{"formula": "lead(II) metasilicate (PbSiO3)", "sg": "Pm-3m, cubic", "case": "neutral O vacancy (V_O), 40-atom supercell, referenced to the pure elements", "xc": "PBEsol", "ΔE_f [eV]": 5.10}
{"formula": "(110)-oriented As2In3P surface", "sg": "C2221, orthorhombic", "case": "11.4 Å thick film", "xc": "HSEsol", "CBM depth below vacuum [eV]": 3.85}
{"formula": "(110)-oriented AlPt surface", "sg": "P4/mmm, tetragonal", "case": "6.8 Å thick film", "xc": "PBE", "specific surface energy [J/m²]": 0.91}
{"formula": "(110)-oriented CsCl-type cobalt monosilicide surface", "case": "11.7 Å thick film", "xc": "LDA", "remark": "doubtful", "vacuum work function [eV]": 5.07, "lab value": "CoSi (P213): work function = 4.87 eV (polycrystal)"}
{"formula": "(111)-oriented NiTi2 surface", "sg": "Fm-3m, cubic", "case": "6.8 Å thick film", "xc": "PBE", "specific surface energy [J/m²]": 1.45}
{"formula": "O4TaW", "sg": "P-421m, tetragonal", "xc": "PBE", "a-axis length [angstrom]": 4.963, "unit-cell edge length c [angstrom]": 5.700, "density [g cm⁻³]": 10.14, "average distance from each atom to its closest neighbor [angstrom]": 2.008, "minimum interatomic distance [angstrom]": 1.957}
{"formula": "chromic fluoride (CrF3)", "sg": "R-3c, rhombohedral", "xc": "r²SCAN", "density [g cm⁻³]": 3.935, "average distance from each atom to its closest neighbor [angstrom]": 1.913, "a-axis length [angstrom]": 4.895, "unit-cell edge length c [angstrom]": 13.30, "average distance from Cr to its 6 nearest neighbors [angstrom]": 1.913, "lab value": "density = 3.78 g/cm³ (specific gravity, anhydrous), a = 4.98, c = 13.22 Å (trigonal)"}
{"formula": "MoSeTe", "sg": "Pmn21, orthorhombic", "xc": "r²SCAN+D3(BJ)", "a-axis length [angstrom]": 3.375, "b-axis lattice constant [angstrom]": 6.114, "unit-cell edge length c [angstrom]": 13.95, "density [g cm⁻³]": 6.980, "average distance from each atom to its closest neighbor [angstrom]": 2.602, "average interlayer distance d [angstrom]": 6.975}
{"formula": "Ag2CoSn2", "sg": "P-6m2, hexagonal", "xc": "PBEsol", "lowest zone-centre optic mode frequency (negative when imaginary) [cm^-1]": 81.61}
{"formula": "Hf2S3Te", "sg": "P3m1, trigonal", "case": "neutral Te vacancy (V_Te), 24-atom supercell, referenced to the pure elements", "xc": "PBE", "remark": "doubtful: it includes the strain energy of another functional's geometry", "ΔE_f [eV]": 2.59}
{"formula": "In2SeS", "sg": "P3m1", "case": "sheet, 3 layers", "xc": "GLLB-SC", "hole effective mass (harmonic mean over directions) [m₀]": 2.524}
{"formula": "HfN5Ti2Zr2", "sg": "R-3m, rhombohedral", "xc": "PET-MAD-S 1.6 (machine-learned potential)", "Hill-averaged shear modulus G_H [GPa]": 139.3, "polycrystalline Young's modulus (Hill) [GPa]": 347.6, "stiffness matrix element C11 [GPa]": 396.9, "stiffness matrix element C12 [GPa]": 122.8, "stiffness matrix element C13 [GPa]": 163.6, "stiffness matrix element C33 [GPa]": 376.4}
{"formula": "AlBN2", "sg": "R3m, rhombohedral", "case": "C-on-N substitution (C_N) (site 4 of 4), substitution level 1/16", "xc": "PBE", "remark": "doubtful", "M_tot per cell [Bohr magnetons]": 0.997}
{"formula": "GeSSe", "sg": "I212121, orthorhombic", "xc": "PBE0", "theoretical energy band gap [eV]": 3.27}
{"formula": "rutile HfO2", "sg": "P42/mnm", "xc": "PBE", "remark": "doubtful: it includes the strain energy of another functional's geometry", "E_f [eV/atom]": -3.60, "lab value": "HfO2 (phase not stated): formation enthalpy = -271 kcal/mol (298 K)"}
{"formula": "copper(II) sulphide (CuS)", "sg": "P42/mmc, tetragonal", "case": "Li-on-Cu substitution (Li_Cu), substitution level 1/16", "xc": "r²SCAN+rVV10", "remark": "doubtful: it includes the strain energy of another functional's geometry", "substitutional energy [eV]": -1.42}
{"formula": "Mg3S6SeZn4", "sg": "P1, triclinic", "xc": "HSE06", "theoretical maximum bandgap in the neighbourhood of the Fermi energy [eV]": 3.492, "theoretical highest occupied to lowest unoccupied eigenvalue gap [eV]": 3.492}
{"formula": "(010)-oriented Cd3SSeTe surface", "sg": "Cm, monoclinic", "case": "6.5 Å thick film", "xc": "HSE06@PBE", "CBM depth below vacuum [eV]": 3.71}
{"formula": "Co3Fe2Ga", "sg": "P4/mmm, tetragonal", "xc": "PBE", "net magnetic moment μ [μ_B/atom]": 1.63}
{"formula": "As3Ga2In2N", "sg": "Fmm2, orthorhombic", "xc": "PBEsol", "density [g cm⁻³]": 5.818, "average distance from each atom to its closest neighbor [angstrom]": 2.228, "a-axis length [angstrom]": 7.861, "b-axis lattice constant [angstrom]": 7.955, "unit-cell edge length c [angstrom]": 11.10, "average distance from N to its 4 nearest neighbors [angstrom]": 2.099}
{"formula": "EuGdO2", "sg": "R3m, rhombohedral", "xc": "PBE", "cell volume per atom [Å³/atom]": 20.0}
{"formula": "GaIn3Sb4", "sg": "P-43m, cubic", "xc": "PBE", "E_f [eV/atom]": -0.12}
{"formula": "NiPO3", "sg": "C2/m", "case": "sheet, 2 layers", "xc": "PBE+U", "remark": "not the ground state", "maximum spin magnetic moment on a single atom [Bohr magnetons]": 1.719}
{"formula": "3R-silver chromium dioxide", "xc": "optB88-vdW", "remark": "not the ground state", "maximum spin magnetic moment on a single atom [Bohr magnetons]": 2.801}
{"formula": "hexagonal InGaO3", "sg": "P63/mmc", "case": "(10-10) surface, 8.6 Å film", "xc": "PBEsol", "CBM depth below vacuum [eV]": 5.00}
{"formula": "Ge2STe", "sg": "Cm", "case": "neutral H interstitial, 36-atom cell, from the pure elements", "xc": "PBE", "ΔE_f [eV]": 1.24}
{"formula": "HfTi2N3", "sg": "P-3m1", "xc": "TPSS", "density of electronic states g(E) within roughly 0.4 eV on either side of the Fermi level [states/eV per atom]": 0.368}
{"formula": "312 MAX phase C2GeTi3", "xc": "SCAN", "density of electronic states g(E) within roughly 0.4 eV on either side of the Fermi level [states/eV per atom]": 0.303}
{"formula": "PbSSnTe", "sg": "R3m, rhombohedral", "xc": "MACE-MPA-0 (machine-learned potential)", "remark": "doubtful: the cell is unstable against strain in DFT", "stiffness matrix element C44 [GPa]": 12.90, "Hill-averaged Poisson ratio": 0.296, "isotropic aggregate V_P [km s⁻¹]": 2.596, "isotropic aggregate V_S [km s⁻¹]": 1.399, "elastic-constant Debye temperature T_D [K]": 148.7}
{"formula": "aluminium arsenide (AlAs)", "case": "(110)-oriented film, approximately 10 Å thick, with Sb on the outermost As sites", "xc": "AM05", "ionisation energy [eV]": 4.70}
{"formula": "AgKO", "sg": "I4/mmm, tetragonal", "xc": "PBEsol", "a-axis length [angstrom]": 9.755, "unit-cell edge length c [angstrom]": 5.441, "lab value": "a = 9.925, c = 5.458 Å"}
{"formula": "zinc monoselenide (ZnSe)", "case": "(110)-oriented film, approximately 12 Å thick, with S on the outermost Se sites", "xc": "HSE06@PBE", "theoretical minimum vertical band gap [eV]": 2.713}